First-principles data

Cr3MnV6 (P21/m, monoclinic) by r²SCAN → largest atomic moment 2.12 μB, magnetisation 0.00 T, size of the spin polarisation at Fermi level 0.00 %
Cu8In7Mg16PtSe32 (P1, triclinic) by r2SCAN+rVV10 → largest atomic moment 0.81 μB, magnetisation 0.00 T, size of the spin polarisation at Fermi level 0.00 %, lead of parallel spins over the best other order -18 meV per magnetic atom
Fe3Ni6Zn (P21/m) by r²SCAN → largest atomic moment 3.08 μB, magnetisation 1.29 T, size of the spin polarisation at Fermi level 50 %, lead of parallel spins over the best other order 20 meV per magnetic atom
Sr2MnSi2O7 (P-421m) by HSE → largest atomic moment 4.06 μB, magnetisation 0.00 T, lead of parallel spins over the best other order -2 meV per magnetic atom
BCo2GdNi2 (Cmmm, orthorhombic) by r²SCAN → largest atomic moment 7.18 μB, magnetisation 0.73 T, size of the spin polarisation at Fermi level 46 %, lead of parallel spins over the best other order -43 meV per magnetic atom
Zr5CuIn3 (P-62m) by r²SCAN → largest atomic moment 0.26 μB, magnetisation 0.00 T, size of the spin polarisation at Fermi level 0.00 %, lead of parallel spins over the best other order -12 meV per magnetic atom
CoFe2Li3O6 (C2/m, monoclinic) by r²SCAN → largest atomic moment 3.91 μB, magnetisation 0.00 T, lead of parallel spins over the best other order -3 meV per magnetic atom
PtSnU (P-62m, hexagonal) by r²SCAN → largest atomic moment 2.52 μB, magnetisation 0.00 T, size of the spin polarisation at Fermi level 0.00 %, lead of parallel spins over the best other order -8 meV per magnetic atom
Hf2Zn3Al (R-3m) by r²SCAN (remark: the magnetic order is undecided) → largest atomic moment 0.38 μB, magnetisation 0.00 T, size of the spin polarisation at Fermi level 0.00 %, lead of parallel spins over the best other order -2 meV per magnetic atom
Rh15TiY16 (Fm-3m, cubic) by r²SCAN (remark: the magnetic order is undecided) → largest atomic moment 1.92 μB, magnetisation 0.06 T, size of the spin polarisation at Fermi level 7 %, lead of parallel spins over the best other order -1 meV per magnetic atom
Sc3Si2 (P4/mbm, tetragonal) by r2SCAN+rVV10 (remark: the magnetic order is undecided) → largest atomic moment 0.14 μB, magnetisation 0.07 T, size of the spin polarisation at Fermi level 7 %, lead of parallel spins over the best other order 2 meV per magnetic atom
Ba2FeGe2O7 (P-421m, tetragonal) by r²SCAN → largest atomic moment 3.31 μB, magnetisation 0.00 T, lead of parallel spins over the best other order -6 meV per magnetic atom